First-principles data

With AM05, we obtain for TaWNb2C4 (space group P3m1) (remark: doubtful: it includes the strain energy of another functional's geometry) a formation energy of -0.20 eV/atom.
Calculations on CuAuBa$_{2}$ (space group P4/mmm) with r2SCAN yield a formation energy of -0.32 eV/atom.
Calculations on Ag$_{2}$LiRbTe$_{2}$ (space group P-3m1) with WC yield a formation energy of -0.58 eV/atom.
With WC, we obtain for HfZr2 (space group P-62m) (remark: doubtful: it includes the strain energy of another functional's geometry) a formation energy of 0.01 eV/atom.
With PET-MAD-S 1.6 (machine-learned potential), we obtain for Ca2YCu3 (space group P4/mmm) a formation energy of -0.10 eV/atom.
Calculations on AlRu$_{2}$Mo (space group P4/mmm) with PBEsol yield a formation energy of -0.35 eV/atom.
With RPA@r²SCAN, we obtain for Co$_{2}$Si$_{3}$ (space group P-3m1) a formation energy of -0.29 eV/atom.
Calculations on GaSrB$_{2}$S$_{2}$O$_{4}$ (space group P-1) with SevenNet-0 (machine-learned potential) (remark: doubtful: it relaxed to a cell whose proportions differ from the given one's by over 8%) yield a formation energy of -1.82 eV/atom.
With rVV10, we obtain for OsInOCl4 (space group C2/m) a formation energy of -0.97 eV/atom.
Calculations on NbCsK$_{2}$O$_{4}$ (space group I-4) with LDA (remark: doubtful: it includes the strain energy of another functional's geometry) yield a formation energy of -2.42 eV/atom.
With PET-OMat-S (machine-learned potential), we obtain for TaNb3AsBi3 (space group Pmm2) a formation energy of 0.21 eV/atom.
Calculations on Sn2ZrTiS4Se4 (space group C2/m) with optB88-vdW yield a formation energy of -0.85 eV/atom.
With r²SCAN+D3(BJ), we obtain for ZrVBr6 (space group P-31m) a formation energy of -1.67 eV/atom.
With PBEsol, we obtain for Ag4Au2TaNbSe8 (space group P-4m2) a formation energy of -0.35 eV/atom.
With vdW-DF-C09, we obtain for Ir$_{2}$Ta (space group Cmcm) (remark: doubtful: it includes the strain energy of another functional's geometry) a formation energy of -0.51 eV/atom.
With rVV10, we obtain for Y2SSe2 (space group R-3m) a formation energy of -1.93 eV/atom.
Calculations on In$_{5}$N$_{2}$As$_{3}$ (space group Imm2) with PBEsol yield a formation energy of 0.01 eV/atom.
Calculations on ZnMgLi$_{2}$K$_{2}$Te$_{4}$ (space group Cm) with LDA (remark: doubtful: it includes the strain energy of another functional's geometry) yield a formation energy of -0.91 eV/atom.
With HSE06, we obtain for VLiNaKSe$_{4}$ (space group I-4) a formation energy of -1.07 eV/atom.
Calculations on Ga$_{6}$InP$_{5}$As$_{2}$ (space group R3m) with r²SCAN+rVV10 (remark: doubtful: it includes the strain energy of another functional's geometry) yield a formation energy of -0.44 eV/atom.
With MACE-MPA-0 (machine-learned potential), we obtain for Cs$_{3}$ClI$_{2}$ (space group P-3m1) a formation energy of -1.80 eV/atom.
With revTPSS, we obtain for TaSnGe2 (space group P3m1) (remark: doubtful: it includes the strain energy of another functional's geometry) a formation energy of 0.30 eV/atom.
Calculations on CrGeS2 (space group R-3m) with PBEsol (remark: not the ground state) yield a formation energy of -0.38 eV/atom.
Calculations on InIr$_{2}$Sr$_{2}$Si (space group P4mm) with optB86b-vdW yield a formation energy of -0.53 eV/atom.